DFT-PBEsol run on Sc2FeCo3 (P63/mmc) finished: atomic volume = 13 Å^3/atom
DFT-r2SCAN run on Ti3MoSi4 (Pm), neutral titanium vacancy (site 1 of 3), supercell of 32 atoms finished: D(E) averaged from about 0.4 eV below to about 0.4 eV above EF = 0.497 states/eV per atom
DFT-PBEsol run on La3GaO (R-3m), sulfur-on-oxygen substitution, substituted fraction x = 1/7 finished: ΔE_sub = 3.3 eV
DFT (LDA) run on AlGa4N3As2 (P1) finished: electron effective mass = 0.09 m_0
DFT-HSE06 run on ordered Zr0.5Ti0.5B2 (P6/mmm), (11-20) surface, 6.2 Å thick layer finished: D(E) averaged from about 0.2 eV below to about 0.2 eV above EF = 0.281 states/eV per atom
r2SCAN+D3(BJ)-ATM run on LN-type zinc metastannate, beryllium-on-tin substitution, substituted fraction x = 1/8 finished: net magnetic moment of the simulation cell (spin only) = 2 μ_B, highest spin moment of any atom = 0.318 μ_B
r2SCAN+rVV10 run on CaCr2HfO6 (R3) finished: highest spin moment of any atom = 2.504 μ_B
DFT-HSE06 run on MgNi2Al (Fm-3m), (110) surface, 10.3 Å film (remark: doubtful: it includes the strain energy of another functional's geometry) finished: E_surf = 1.4 J m-2
v2-sregTM run on ordered Sc0.2In0.8N, slab cut parallel to the (100) plane, roughly 7 Å in thickness, a {310} face of the cubic parent, outermost indium substituted with yttrium finished: EA = 3.0 eV
DFT-HSE06 run on YSc3Al4N8 (Cm), neutral oxygen in an interstitial position, supercell of 48 atoms finished: computed largest energy gap near the Fermi level = 2.418 eV, computed highest occupied to lowest unoccupied eigenvalue gap = 2.418 eV
DFT-HSE06 run on TiVSn (I4/mmm), (001) surface, 21.4 Å thick layer finished: workfunction = 4.2 eV
r2SCAN+D3(BJ) run on Li2H6PtO6 (P-3), sheet, 1 layer finished: EA = 1.6 eV